{"compound": "cubic Na₃SbSe₄", "space_group": "I-43m", "method": "r2SCAN+rVV10", "occupation n_5s per Sb atom": 1.4, "centroid of the occupied Sb 5s PDOS (E_VBM = 0) [eV]": -10.28, "occupation n_5p per Sb atom": 2.7, "occupation n_4p per Se atom": 4.8, "centroid of the occupied Se 4p PDOS (E_VBM = 0) [eV]": -1.78}
{"compound": "Ca₂FeTa₂O₈", "space_group": "C2/c", "method": "r2SCAN+U", "effective electron mass at 5° to the c direction [mₑ]": 2.9, "me* along b [mₑ]": 4.2, "electron effective mass m* along a direction tilted 5° from the reciprocal axis a* [mₑ]": 8.3}
{"compound": "SrCeO₃", "space_group": "Pnma", "method": "r²SCAN", "∂Eg/∂p [meV/GPa]": 14.9, "computed band gap volume deformation potential [eV]": -1.83, "computed aV (lowest direct gap) [eV]": -1.83, "bulk modulus −V(∂P/∂V) [GPa]": 123, "measured": "bulk modulus = 110 GPa (GdFeO3-type perovskite, isothermal, from high-pressure compression)"}
{"compound": "CaHf(PO₄)₂", "space_group": "P-3m1", "method": "r²SCAN", "ΔEf [eV per atom]": -3.01}
{"compound": "Sc₂Ni₃Si₅", "space_group": "Ibam", "method": "r²SCAN", "(ρλ)_max (worst transport axis) [×10⁻¹⁶ Ω m²]": 32.5}
{"compound": "GdCu2Sn2", "space_group": "P4/nmm", "method": "r²SCAN", "minimum copper–tin bond distance d_min [angstrom]": 2.49, "minimum gadolinium–tin bond distance d_min [angstrom]": 3.31}
{"compound": "V₂Cu", "space_group": "P2₁/m", "method": "r²SCAN", "(ρλ)_max (worst transport axis) [×10⁻¹⁶ Ω m²]": 26.9}
{"compound": "Cs₂RbCr₂Cl₇", "space_group": "I4/mmm", "method": "r2SCAN+U+rVV10", "minimum chromium–chlorine bond distance d_min [angstrom]": 2.46, "minimum cesium–chlorine bond distance d_min [angstrom]": 3.47, "minimum rubidium–chlorine bond distance d_min [angstrom]": 3.47}